Calculated properties

| Crystal | Symmetry | Case | Method | Remark | Result |
|---|---|---|---|---|---|
| Ti₃In | Pm3̄m | - | HSE06 hybrid DFT | - | density of states within about 0.4 eV of the Fermi energy 0.859 states/eV per atom |
| ZrTiSe₃Te | P3m1 | Nb atom occupying a Ti lattice site (Nb_Ti), 1/4 substitution | rVV10 | - | density of states within about 0.4 eV of the Fermi energy 0.410 states/eV per atom |
| Ag₂CuSn | Pm | Au atom occupying a Cu lattice site (Au_Cu) (next to 6 Ag, 2 Cu and 4 Sn), Au doping level: 12.5% | DFT-LDA | doubtful | density of states within about 0.4 eV of the Fermi energy 0.288 states/eV per atom |
| NiAgCu₂ | P4/mmm | Au atom occupying a Ni lattice site (Au_Ni), 1/8 substitution | HSE06 hybrid DFT | - | density of states within about 0.4 eV of the Fermi energy 0.294 states/eV per atom |
| TaTiNi10 | C2/m | - | HSE06 hybrid DFT | - | density of states within about 0.4 eV of the Fermi energy 0.513 states/eV per atom; Γ-point frequency of the computational cell's topmost phonon branch 275.7 1/cm; ΔE_mix vs. Cmmm TaNi₅ and Cmmm TiNi₅ -1.082 meV/atom |
| Cu₃Ag₃Al₂ | Pmm2 | - | r2SCAN meta-GGA | - | density of states within about 0.4 eV of the Fermi energy 0.283 states/eV per atom |
| Ta₃Nb₄N₇ | Amm2 | C atom occupying a N lattice site (C_N) (site 1 of 7), C doping level: 14.3% | r2SCAN+SOC | - | density of states within about 0.4 eV of the Fermi energy 0.259 states/eV per atom |
| ScIrRh₆ | Fm3̄m | Lu atom occupying a Sc lattice site (Lu_Sc), 1/4 substitution | DFT (PBEsol) | - | density of states within about 0.4 eV of the Fermi energy 0.911 states/eV per atom |
| Sr₂Rh₃Sn | R3̄m | - | mBEEF | - | density of states within about 0.4 eV of the Fermi energy 0.570 states/eV per atom |
| Sc₂CuGa₂ | P4/mbm | - | r2SCAN meta-GGA | - | density of states within about 0.4 eV of the Fermi energy 0.591 states/eV per atom |
| ZrNiGe2 | P4/nmm | Hf substituting for Zr, 1 in 8 | vdW-DF3-opt1 | - | density of states within about 0.4 eV of the Fermi energy 0.645 states/eV per atom |
| Sc₄PdGa₃ | Pmm2 | neutral Sc on the Ga site (Sc_Ga) (site 2 of 3), 32-atom simulation cell | DFT (PBEsol) | - | density of states within about 0.4 eV of the Fermi energy 0.857 states/eV per atom |
| CuIn2Bi2 | C2/c | Cd substituting for In, 1 in 12 | DFT (PBEsol) | - | density of states within about 0.4 eV of the Fermi energy 0.392 states/eV per atom |
| Ba₆RhSb₂ | P31m | neutral C at an interstitial site (Cᵢ), 27-atom simulation cell | vdW-DF-C09 | - | density of states within about 0.4 eV of the Fermi energy 0.669 states/eV per atom |
| Zr₅Sn₄ | P6₃/mcm | Pb atom occupying a Sn lattice site (Pb_Sn) (8-fold site), Pb doping level: 6.25% | DFT (PBEsol) | - | density of states within about 0.4 eV of the Fermi energy 0.594 states/eV per atom |
| molybdenum mononitride | Pm3̄m | C atom occupying a N lattice site (C_N), 1/12 substitution | HSE06 hybrid DFT | - | density of states within about 0.4 eV of the Fermi energy 0.282 states/eV per atom |
| CuAgIrBr₆ | R3 | - | rVV10 | - | density of states within about 0.4 eV of the Fermi energy 0.770 states/eV per atom; near-EF spin polarization -20.13 %; maximum spin magnetic moment on a single atom 0.299 Bohr magnetons; ΔE_mix vs. R3̄ Ag₂IrBr₆ and R3̄ Cu₂IrBr₆ 3.552 meV/atom |
| Mg4Pd5Sn6 | Cm | Pb substituting for Mg (site 3 of 4), 1 in 12 | DFT (PBEsol) | - | density of states within about 0.4 eV of the Fermi energy 0.392 states/eV per atom |
| Sc₄Au₃Sn | R3̄m | Al atom occupying a Sn lattice site (Al_Sn), 1/4 substitution | r2SCAN+SOC | - | density of states within about 0.4 eV of the Fermi energy 0.687 states/eV per atom |
| YSc₂Al | P4/mmm | - | HSEsol | - | density of states within about 0.4 eV of the Fermi energy 1.020 states/eV per atom |
| TiTaGe | P31m | - | sX-LDA | - | density of states within about 0.4 eV of the Fermi energy 0.618 states/eV per atom |
| W₅Mo₃ | R32 | neutral N at an interstitial site (Nᵢ), 32-atom simulation cell | OFR2 | - | density of states within about 0.4 eV of the Fermi energy 0.561 states/eV per atom |
| RhCu₃Al₆ | P3m1 | Ga atom occupying an Al lattice site (Ga_Al) (site 1 of 6), 1/18 substitution | r2SCAN meta-GGA | - | density of states within about 0.4 eV of the Fermi energy 0.179 states/eV per atom |
| YAlSi₂ | P3̄m1 | - | DFT (PBEsol) | - | density of states within about 0.4 eV of the Fermi energy 0.306 states/eV per atom |